Calculations on Mn3Fe [Pmmm] with r2SCAN meta-GGA (remark: has imaginary modes) yield a largest imaginary phonon frequency of -95 cm-1 and a phonon cut-off frequency ν_max of 290 cm-1.
Calculations on orthorhombic Sn₃ZrF₁₀ [Cmcm] with r2SCAN+rVV10 (remark: has imaginary modes) yield a largest imaginary phonon frequency of -82 cm-1, a phonon cut-off frequency ν_max of 583 cm-1 and a highest LO phonon frequency at Γ of 583 cm-1.
With r2SCAN+U, we obtain for cubic Mn₈AgLa₇O₂₄ [Pm3̄m] (remark: has imaginary modes) a largest imaginary phonon frequency of -164 cm-1.
With r2SCAN+U, we obtain for trigonal MoTa₂Sr₃O₉ [P3̄m1] (remark: has imaginary modes) a largest imaginary phonon frequency of -128 cm-1.
Calculations on Ba3SrNb2O9 [P63/mmc] with r2SCAN meta-GGA (remark: has imaginary modes) yield a largest imaginary phonon frequency of -117 cm-1 and a phonon cut-off frequency ν_max of 839 cm-1.
Calculations on monoclinic SnMnBiO₆ [Pc] with r2SCAN+U (remark: has imaginary modes) yield a largest imaginary phonon frequency of -72 cm-1.
Calculations on trigonal BiCrP₂O₈ [P3̄m1] with r2SCAN+U (remark: has imaginary modes) yield a largest imaginary phonon frequency of -98 cm-1, a phonon cut-off frequency ν_max of 1195 cm-1 and a highest LO phonon frequency at Γ of 1152 cm-1.
With r2SCAN meta-GGA, we obtain for cubic HfZnF₆ [Fm3̄m] (remark: has imaginary modes) a largest imaginary phonon frequency of -33 cm-1 and a phonon cut-off frequency ν_max of 675 cm-1.
Calculations on orthorhombic InMgYSe₃ [Cmcm] with r2SCAN+rVV10 (remark: has imaginary modes) yield a largest imaginary phonon frequency of -31 cm-1, a phonon cut-off frequency ν_max of 358 cm-1 and a highest LO phonon frequency at Γ of 358 cm-1.
With r2SCAN meta-GGA, we obtain for tetragonal GaBiSr₂O₆ [I4/m] (remark: has imaginary modes) a largest imaginary phonon frequency of -56 cm-1 and a phonon cut-off frequency ν_max of 711 cm-1.
Calculations on vulcanite copper monotelluride with r2SCAN+rVV10 (remark: has imaginary modes) yield a largest imaginary phonon frequency of -11 cm-1 and a phonon cut-off frequency ν_max of 210 cm-1.
Calculations on rhombohedral Cr₂SrTl₂O₈ [R3̄m] with r2SCAN meta-GGA (remark: has imaginary modes) yield a largest imaginary phonon frequency of -64 cm-1, a phonon cut-off frequency ν_max of 996 cm-1 and a highest LO phonon frequency at Γ of 996 cm-1.
With r2SCAN meta-GGA, we obtain for rhombohedral NbCa₃O₆ [R3̄] (remark: has imaginary modes) a largest imaginary phonon frequency of -115 cm-1.
Calculations on orthorhombic FeLa₂BaN₄ [Cmcm] with r2SCAN meta-GGA (remark: has imaginary modes) yield a largest imaginary phonon frequency of -58 cm-1.
With r2SCAN meta-GGA, we obtain for monoclinic Ga₂CaSiO₆ [C2/c] (remark: has imaginary modes) a largest imaginary phonon frequency of -23 cm-1, a phonon cut-off frequency ν_max of 1109 cm-1 and a highest LO phonon frequency at Γ of 1109 cm-1.
With r2SCAN+U, we obtain for trigonal SnCoZnF₆ [P312] (remark: has imaginary modes) a largest imaginary phonon frequency of -29 cm-1, a phonon cut-off frequency ν_max of 446 cm-1 and a highest LO phonon frequency at Γ of 446 cm-1.
Calculations on tetragonal TiRb₃F₇ [P4/mbm] with r2SCAN meta-GGA (remark: has imaginary modes) yield a largest imaginary phonon frequency of -33 cm-1, a phonon cut-off frequency ν_max of 663 cm-1 and a highest LO phonon frequency at Γ of 658 cm-1.
Calculations on CsPbBr3 [P4/mbm] with r2SCAN+rVV10 (remark: has imaginary modes) yield a largest imaginary phonon frequency of -15 cm-1 and a phonon cut-off frequency ν_max of 163 cm-1.
Calculations on cubic Cu₃B₇O₁₃Cl with r2SCAN meta-GGA (remark: has imaginary modes) yield a largest imaginary phonon frequency of -44 cm-1 and a phonon cut-off frequency ν_max of 1288 cm-1.
Calculations on orthorhombic Nb₂SnF₁₁ [Ibam] with r2SCAN meta-GGA (remark: has imaginary modes) yield a largest imaginary phonon frequency of -113 cm-1.
Calculations on monoclinic BiSrO₃ [C2/m] with r2SCAN meta-GGA (remark: has imaginary modes) yield a largest imaginary phonon frequency of -89 cm-1, a phonon cut-off frequency ν_max of 591 cm-1 and a highest LO phonon frequency at Γ of 562 cm-1.
With r2SCAN meta-GGA, we obtain for double perovskite barium magnesium rhenium oxide (remark: has imaginary modes) a largest imaginary phonon frequency of -384 cm-1.
Calculations on Sc3MoO7 [C2221] with r2SCAN+U (remark: has imaginary modes) yield a largest imaginary phonon frequency of -339 cm-1, a phonon cut-off frequency ν_max of 885 cm-1 and a highest LO phonon frequency at Γ of 885 cm-1.
With r2SCAN+U, we obtain for monoclinic V₄SrO₈ [C2/m] (remark: has imaginary modes) a largest imaginary phonon frequency of -161 cm-1, a phonon cut-off frequency ν_max of 701 cm-1 and a highest LO phonon frequency at Γ of 701 cm-1.
Calculations on monoclinic NbLi₅O₅ [C2/m] with r2SCAN meta-GGA (remark: has imaginary modes) yield a largest imaginary phonon frequency of -19 cm-1, a phonon cut-off frequency ν_max of 852 cm-1 and a highest LO phonon frequency at Γ of 822 cm-1.
With r2SCAN+rVV10, we obtain for monoclinic AgLaCa₂Se₄ [P2/m] (remark: has imaginary modes) a largest imaginary phonon frequency of -9 cm-1, a phonon cut-off frequency ν_max of 265 cm-1 and a highest LO phonon frequency at Γ of 265 cm-1.
With r2SCAN meta-GGA, we obtain for trigonal SrHfP₂O₈ [P3̄] (remark: has imaginary modes) a largest imaginary phonon frequency of -66 cm-1, a phonon cut-off frequency ν_max of 1230 cm-1 and a highest LO phonon frequency at Γ of 1229 cm-1.
Calculations on wolframite-type MgMoO4 [P2/c] with r2SCAN meta-GGA (remark: has imaginary modes) yield a largest imaginary phonon frequency of -18 cm-1, a phonon cut-off frequency ν_max of 929 cm-1 and a highest LO phonon frequency at Γ of 923 cm-1.
With r2SCAN meta-GGA, we obtain for monoclinic ZnSr₂TeO₆ [C2/m] (remark: has imaginary modes) a largest imaginary phonon frequency of -45 cm-1, a phonon cut-off frequency ν_max of 756 cm-1 and a highest LO phonon frequency at Γ of 738 cm-1.
With r2SCAN meta-GGA, we obtain for monoclinic AgCu₂O₁₀S₂ [C2/m] (remark: has imaginary modes) a largest imaginary phonon frequency of -59 cm-1.
Calculations on orthorhombic Ta₂MnS₅ [Cmcm] with r2SCAN+rVV10 (remark: has imaginary modes) yield a largest imaginary phonon frequency of -14 cm-1.
Calculations on Ba2Ir3O10 [C2/m] with r2SCAN meta-GGA (remark: has imaginary modes) yield a largest imaginary phonon frequency of -68 cm-1.